DFT results

When Sc on Hf's site next to interstitial H in monoclinic HfO2 in P21/c (charge 0, C1 symmetry, local vibrational mode: the 2nd highest of 3, a bend or wag of H across its bond to O) is calculated with r2SCAN, the harmonic wavenumber is 968 cm-1 and the harmonic wavenumber (¹⁸O in place of ¹⁶O at an O 0.98 Å from the defect's H) is 966 cm-1. When a loss peak (mostly the Ge-H stretch of GeH bonded to three Si) in the infrared difference spectrum (after less before, reacting groups only, field normal to the surface, 20 cm-1 line width) of the step Cl* + H* → HCl(g) (at the two atoms of one dimer (Si-Cl and Ge-H)) on (2×1)-reconstructed Si(001) with all other surface sites left bare (2.4 nm² cell) is calculated with r2SCAN+rVV10 (remark: the product may have lower forms), the harmonic wavenumber is 2083 cm-1. We ran PBEsol on the band of the O-H stretch of weakly hydrogen-bonded OH bonded to Si (one mode per cell) at the reacting site before the step O-H* + SiH3(NiPr2) → O-SiH3* + HNiPr2 on α-cristobalite SiO2(101) with 4.9 single silanols per nm² (1.6 nm² cell) (remark: such values missed their lab check in r2SCAN+rVV10) and found that its harmonic wavenumber is 3493 cm-1. We ran r2SCAN+rVV10 on the band of the Mo-O stretch of O bonded to Al and Mo (mixed with the bend of OH bonded to two Al; one mode per cell) at the reacting site after the step O-H* + MoCl5 → O-MoCl4* + HCl on hydroxylated alpha-Al$_2$O$_3$ (0001) carrying 15.3 × 10¹⁴ bridging OH/cm² (1.4 nm² cell) (remark: such values missed their lab check in r2SCAN+rVV10; the product may have lower forms) and found that its harmonic wavenumber is 920 cm-1. We ran r2SCAN+rVV10 on the band of the O-H stretch of OH bonded to Si (4 modes per cell) on Si0.5Ge0.5(100), with OH on each dimer's Si and H on its Ge, on alternate sides of the row (1.2 nm² cell) (remark: one random arrangement of the alloy) and found that its harmonic wavenumber (intensity-weighted mean) is 3801 cm-1, its anharmonic wavenumber (Morse estimate) is 3612 cm-1 and its harmonic wavenumber with D in place of H is 2767 cm-1. We ran HSE06 at r2SCAN's lattice on a Mg–C defect pair (Mg$_{\mathrm{Si}}$–C$_{\mathrm{Si}}$) in beta-Si$_3$N$_4$ (charge -1, C1 symmetry, local vibrational mode: the 2nd highest of 3 found about its light atoms) (remark: further local modes may be missing) and found that its harmonic wavenumber is 1240 cm-1. We ran rev-vdW-DF2 on the band of the bend of GeH bonded to three Ge (10 modes per cell) at the reacting site before the step Ge-H* + Hf(NEtMe)4 → Ge-Hf(NEtMe)3* + HNEtMe on (2×1)-reconstructed Ge(100) surface with each dimer atom capped by a single H (1.3 nm² cell) and found that its harmonic wavenumber (intensity-weighted mean) is 519 cm-1. When C on Si's site next to P on Si's site in 4H-SiC in P63mc (4H polytype, charge +1, C1 symmetry, local vibrational mode: the 5th highest of 7, mostly of atoms other than the defect's C and P, in a phonon gap) is calculated with r2SCAN (remark: its lab check passed, but had no case like this), the harmonic wavenumber is 694 cm-1 and the harmonic wavenumber (¹³C in place of ¹²C at the defect's C) is 692 cm-1. We ran r2SCAN+rVV10 on the band of the antisymmetric N-H stretch of NH2 bonded to Al (one mode per cell) at the reacting site after the step N-H* + Hf(NEtMe)4 → N-Hf(NEtMe)3* + HNEtMe on AlN(10$\bar{1}$0) passivated with one NH$_2$ group on every outermost Al and one H atom on every outermost N (0.9 nm² cell) (remark: noisy force constants; the product may have lower forms) and found that its harmonic wavenumber is 3578 cm-1, its anharmonic wavenumber (Morse estimate) is 3419 cm-1 and its harmonic wavenumber with D in place of H is 2632 cm-1. We ran RPBE at r2SCAN's lattice on a P–Fe defect pair (P$_{\mathrm{N}}$–Fe$_{\mathrm{Ga}}$) in wurtzite GaN (charge +1, C3v symmetry, local vibrational mode: the highest of 2, mainly a stretch of Fe-P, in a phonon gap) (remark: its lab check passed, but had no case like this) and found that its harmonic wavenumber is 440 cm-1. We ran ωB97X-D3(BJ) on gaseous IrH3⁺ (doublet, cation of: iridium trihydride) and found that its harmonic wavenumber (mode 1 of 6 in ascending order) is 560 cm-1, its harmonic wavenumber (mode 2 of 6 in ascending order) is 652 cm-1, its harmonic wavenumber (mode 3 of 6 in ascending order) is 928 cm-1, its harmonic wavenumber (mode 4 of 6 in ascending order) is 2444 cm-1, its harmonic wavenumber (mode 5 of 6 in ascending order) is 2468 cm-1 and its harmonic wavenumber (mode 6 of 6 in ascending order) is 2482 cm-1. We ran PBEsol at r2SCAN's lattice on a Si-for-Hf substitution (Si$_{\mathrm{Hf}}$) in HfZrO$_4$ in No. 7 (polar orthorhombic phase, Hf and Zr in alternate (001) planes, charge 0, C1 symmetry, local vibrational mode: the highest of 3) (remark: its lab check passed, but had no case like this; the structure may be metastable in r2SCAN) and found that its harmonic wavenumber is 951 cm-1.